Compound  Symmetry  Theory  Remark  Net moment [μB/atom]
β′-lithium nickel phosphate  -  r2SCAN+U  -  0.00
hexagonal AsGdPt  #194  r2SCAN  -  2.36
trigonal BiBr<sub>2</sub>Sn  #164  r2SCAN+rVV10  -  0.00
tetragonal Fe<sub>2</sub>Ga<sub>11</sub>Lu<sub>2</sub>  #123  r2SCAN  -  0.00
trigonal Al<sub>3</sub>O<sub>14</sub>Pb<sub>3</sub>SbSi<sub>2</sub>  #150  r2SCAN+rVV10  -  0.00
orthorhombic perovskite sodium magnesium fluoride  -  r2SCAN+rVV10  -  0.00
hexagonal Cr<sub>2</sub>IrRh  #194  r2SCAN  -  0.00
trigonal Ba<sub>3</sub>O<sub>8</sub>TaV  #147  r2SCAN  -  0.00
stannite-type copper cobalt tin selenide  -  PBE  -  0.00
orthorhombic AsRhRuSi  #31  PBEsol  -  0.00
cubic Ba<sub>2</sub>O<sub>6</sub>Os  #225  PBE  -  0.00
orthorhombic ClO<sub>8</sub>Si<sub>2</sub>Y<sub>3</sub>  #62  r2SCAN  -  0.00
BaCd2As2  I4/mmm  HSEsol  -  0.00
monoclinic Cl<sub>4</sub>CuMn  #14  r2SCAN+rVV10  -  0.00
orthorhombic VOCl<sub>2</sub> (vanadium oxydichloride)  #44  r2SCAN+rVV10  -  0.00
NdFeO3  Pnma  r2SCAN+U  4f moments left out  0.00